Calculated properties

With DFT-LDA, we obtain for TaNbO5(100) in Pmn2_1, orthorhombic (film thickness 7.6 Å) an average nearest-neighbor distance of 1.868 Å, a z_max − z_min of the slab's atomic positions of 6.243 Å and a smallest interatomic separation of 1.838 Å. Calculations on β-Sn(100) (film thickness 8.9 Å) with GGA-PBE yield an average nearest-neighbor distance of 3.044 Å, a z_max − z_min of the slab's atomic positions of 5.623 Å and a smallest interatomic separation of 3.019 Å. With GGA-PBEsol, we obtain for FeNi2(110) in Pmmm, orthorhombic (film thickness 4.0 Å) an average nearest-neighbor distance of 2.384 Å, a z_max − z_min of the slab's atomic positions of 1.968 Å and a smallest interatomic separation of 2.373 Å. With GGA-PBE, we obtain for AgAlSeTe(010) in Cc, monoclinic (film thickness 4.4 Å) an average nearest-neighbor distance of 2.505 Å, a z_max − z_min of the slab's atomic positions of 3.748 Å and a smallest interatomic separation of 2.369 Å. With GGA-PBEsol, we obtain for the (11-20) surface of TaP in P-6m2 (11.5 Å film) an average nearest-neighbor distance of 2.491 Å, a z_max − z_min of the slab's atomic positions of 9.975 Å and a smallest interatomic separation of 2.451 Å. With GGA-PBEsol, we obtain for AlIn in P4/mmm (remark: doubtful: the k-mesh, or the interpolation on it, may be too coarse) an average nearest-neighbor distance of 3.016 Å. With GGA-PBEsol, we obtain for the (001) surface of Mo2Re in Fmmm (6.6 Å film) an average nearest-neighbor distance of 2.629 Å, a z_max − z_min of the slab's atomic positions of 4.244 Å and a smallest interatomic separation of 2.629 Å. Calculations on the (100) surface of CsCNS in Pnma (12.3 Å film) with r2SCAN meta-GGA yield an average nearest-neighbor distance of 1.791 Å, a z_max − z_min of the slab's atomic positions of 11.66 Å and a smallest interatomic separation of 1.184 Å. With GGA-PBEsol, we obtain for the (110) surface of RuNiGaAl in P4mm (4.2 Å film) an average nearest-neighbor distance of 2.481 Å, a z_max − z_min of the slab's atomic positions of 2.350 Å and a smallest interatomic separation of 2.444 Å. Calculations on HfZrSi2(100) in Pmn2_1, orthorhombic (film thickness 5.6 Å) with GGA-PBEsol yield an average nearest-neighbor distance of 2.530 Å, a z_max − z_min of the slab's atomic positions of 3.961 Å and a smallest interatomic separation of 2.408 Å. Calculations on VNiF(11-20) in R3m, rhombohedral (film thickness 6.6 Å) with GGA-PBE yield an average nearest-neighbor distance of 2.130 Å, a z_max − z_min of the slab's atomic positions of 5.812 Å and a smallest interatomic separation of 1.992 Å. With GGA-PBEsol, we obtain for the (11-20) surface of RhCo in P-6m2 (5.2 Å film) an average nearest-neighbor distance of 2.435 Å, a z_max − z_min of the slab's atomic positions of 3.967 Å and a smallest interatomic separation of 2.384 Å. Calculations on a sheet of Al5GaSe3S3 with GGA-PBEsol yield an average nearest-neighbor distance of 2.353 Å, a geometric thickness (center to center of the outermost atoms) of 3.104 Å, a unit-cell parameter a of 9.884 Å, a cell parameter along the b axis of 10.97 Å, an average bond length from Ga to its 4 closest atoms of 2.458 Å and an average bond length from Al to its 4 closest atoms of 2.433 Å. Calculations on the (110) surface of MnZn in Pm-3m (8.3 Å film) with GGA-PBEsol yield an average nearest-neighbor distance of 2.560 Å, a z_max − z_min of the slab's atomic positions of 6.714 Å and a smallest interatomic separation of 2.557 Å. Calculations on Ga2NP(11-20) in P3m1, trigonal (film thickness 3.5 Å) with GGA-PBEsol yield an average nearest-neighbor distance of 1.941 Å, a z_max − z_min of the slab's atomic positions of 2.731 Å and a smallest interatomic separation of 1.824 Å. Calculations on the (010) surface of PdAuSn8 in C222 (11.7 Å film) with GGA-PBE yield an average nearest-neighbor distance of 2.818 Å, a z_max − z_min of the slab's atomic positions of 8.665 Å and a smallest interatomic separation of 2.780 Å. Calculations on HfTiSi2(010) in P2_1/m, monoclinic (film thickness 3.7 Å) with DFT-LDA yield an average nearest-neighbor distance of 2.508 Å, a z_max − z_min of the slab's atomic positions of 2.109 Å and a smallest interatomic separation of 2.385 Å. With GGA-PBE, we obtain for CaMgF4(010) in Cmmm, orthorhombic (film thickness 10.7 Å) an average nearest-neighbor distance of 2.073 Å, a z_max − z_min of the slab's atomic positions of 9.660 Å and a smallest interatomic separation of 1.961 Å. Calculations on MgCu2O3(010) in Pmmn, orthorhombic (film thickness 9.5 Å) with GGA-PBE yield an average nearest-neighbor distance of 1.966 Å, a z_max − z_min of the slab's atomic positions of 7.654 Å and a smallest interatomic separation of 1.910 Å. With GGA-PBE, we obtain for the (11-20) surface of PdPtTe2 in R3m (4.0 Å film) an average nearest-neighbor distance of 2.564 Å, a z_max − z_min of the slab's atomic positions of 3.754 Å and a smallest interatomic separation of 2.539 Å. With GGA-PBE, we obtain for tetragonal HfO2(101) (film thickness 11.9 Å) an average nearest-neighbor distance of 2.053 Å, a z_max − z_min of the slab's atomic positions of 10.51 Å and a smallest interatomic separation of 2.013 Å. With rVV10, we obtain for an isolated sheet of SnGeSe2 in Pmc2_1, orthorhombic (1-layer) an average nearest-neighbor distance of 2.658 Å, a geometric thickness (center to center of the outermost atoms) of 2.730 Å, a unit-cell parameter a of 4.146 Å and a cell parameter along the b axis of 4.463 Å. With GGA-PBE, we obtain for CoCu(100) in C2/m, monoclinic (film thickness 4.1 Å) an average nearest-neighbor distance of 2.412 Å, a z_max − z_min of the slab's atomic positions of 2.160 Å and a smallest interatomic separation of 2.326 Å. With GGA-PBE, we obtain for the (11-20) surface of Sn2SbCl in R-3m (4.5 Å film) an average nearest-neighbor distance of 2.828 Å, a z_max − z_min of the slab's atomic positions of 2.579 Å and a smallest interatomic separation of 2.775 Å. With GGA-PBE, we obtain for the (001) surface of theta-Al2O3 in C2/m (22.0 Å film) an average nearest-neighbor distance of 1.789 Å, a z_max − z_min of the slab's atomic positions of 20.91 Å and a smallest interatomic separation of 1.715 Å. With GGA-PBEsol, we obtain for the (110) surface of Li2ZnGe in F-43m (10.8 Å film) an average nearest-neighbor distance of 2.574 Å, a z_max − z_min of the slab's atomic positions of 10.42 Å and a smallest interatomic separation of 2.501 Å. Calculations on Hf2TiCN2(010) in Imm2, orthorhombic (film thickness 9.0 Å) with GGA-PBE yield an average nearest-neighbor distance of 2.152 Å, a z_max − z_min of the slab's atomic positions of 6.836 Å and a smallest interatomic separation of 2.034 Å. Calculations on Ga3As2P(100) in I-4m2, tetragonal (film thickness 10.0 Å) with r2SCAN meta-GGA yield an average nearest-neighbor distance of 2.391 Å, a z_max − z_min of the slab's atomic positions of 8.437 Å and a smallest interatomic separation of 2.328 Å. Calculations on PtBi2(100) in I4/mmm, tetragonal (film thickness 6.8 Å) with GGA-PBEsol yield an average nearest-neighbor distance of 2.770 Å, a z_max − z_min of the slab's atomic positions of 4.681 Å and a smallest interatomic separation of 2.724 Å. Calculations on Si2CGe(11-20) in R3m, rhombohedral (film thickness 5.2 Å) with GGA-PBE yield an average nearest-neighbor distance of 2.002 Å, a z_max − z_min of the slab's atomic positions of 4.768 Å and a smallest interatomic separation of 1.806 Å. Calculations on the (11-20) surface of CdZnSSe in R3m (4.1 Å film) with GGA-PBEsol yield an average nearest-neighbor distance of 2.332 Å, a z_max − z_min of the slab's atomic positions of 2.435 Å and a smallest interatomic separation of 2.259 Å. Calculations on the (001) surface of rock-salt PbTe in Fm-3m (9.7 Å film) with GGA-PBEsol yield an average nearest-neighbor distance of 3.126 Å, a z_max − z_min of the slab's atomic positions of 6.358 Å and a smallest interatomic separation of 3.073 Å.